[r2SCAN meta-GGA] β-Si₃N₄ (space group P6₃/m), substitutional P impurity at the Si site adjacent to a N vacancy, at the N site with 3 Si neighbors (average distance 1.74 Å), spin moment 0 μB in the +2 charge state and 1 μB in the +1 charge state (remark: one charge is never the lowest (negative U)): generalised configuration coordinate offset ΔQ between the +2 and +1 charge states = 5.85 amu^½ Å, maximum atomic displacement between charge states +2 and +1 = 0.95 Å
[optB88-vdW//rev-vdW-DF2] the reaction Zr(N(CH3)2)2(Cp)* → Zr(N(CH3)2)2* + (Cp)* on Al-terminated D023-ZrAl3(110) (remark: the same calculation in rev-vdW-DF2 missed its lab check; the saddle has no imaginary mode on a rigid slab): forward activation barrier from the adsorbed reactant = 2.37 eV
[HSE06 on r2SCAN geometries] gallium zinc oxide (amorphous, 5 Ga per 1 Zn), O atom (bonded to 3 Ga at 1.89 to 1.94 Å), undefected host, quenched structure no. 7 (remark: such values missed their lab check; a learned potential made the glass): C_Q(¹⁷O) = 7.09 MHz
[HSE06 hybrid DFT] oxygen-vacancy–hydrogen complex near the interface of an amorphous La₂O₃ film on amorphous SiO₂, depth in a-SiO₂ = 0.3 Å, relative to interface 1 (remark: one site in one model; shallow levels aren't counted; the passivant doesn't stay bonded at the defect; includes a wider rearrangement of the stack; its depth differs with its charge): stable defect charge at E_F − E_V = 0, with E_V that of a-La₂O₃ = 3 e, stable defect charge for the Fermi level at the bottom of the conduction band of amorphous La₂O₃ = -1 e
[r2SCAN on r2SCAN+rVV10 geometries] bare C54-phase TiSi₂(001), Si atom (bonded to 4 O, and to Si of the surface) of intact adsorbed Si(OEt)4, at a coverage of 0.64/nm² (remark: the thin slab distorts; the surface is metastable, as it has a lower form): ground-state Bader charge of Si = 2.38 e, Si Bader charge (core-hole state, incl. hole charge) = 2.07 e, increase in the adsorbate's Bader electron population with the core hole (an overestimate of the charge transfer) = 0.94
[LAK on r2SCAN geometries] amorphous In-Ga-Zn oxide (In:Ga:Zn = 1:3:2), O atom (of those within 4 Å) whose 1s level changes most at an O vacancy holding one H (charge +1) (remark: such values missed their lab check; a learned potential made the glass; some sites include a lasting rearrangement of the glass): ¹⁷O NMR quadrupolar coupling magnitude abs(C_Q), averaged over the 3 sites with 1 O–In and 2 O–Ga bonds each = 4.81 MHz, ¹⁷O quadrupole coupling constant magnitude C_Q averaged over the 3 sites where the ¹⁷O bonds to 1 In, 2 Ga and 1 Zn = 3.01 MHz
[optB86b-vdW on r2SCAN geometries] TaC (space group Fm-3m), Ga solute, rich limits from the elemental reference phases or the onset of spontaneous vacancy formation, neglecting secondary compound phases (remark: the same calculation in r2SCAN missed its lab check): equilibrium activation energy Q for diffusion via C vacancies in the Ta-rich limit, measured from its lowest-energy site = 4.05 eV, C-rich equilibrium activation enthalpy of diffusion via V_C, with its most stable site as the zero of energy = 5.84 eV
[r2SCAN with HSE06 band edges] Al₃InP₄ (space group P-43m), substitutional W impurity at the Al site, atomically ordered alloy (remark: a further charge may be stable): maximum stable charge state = 2 e, lowest stable net charge = -1 e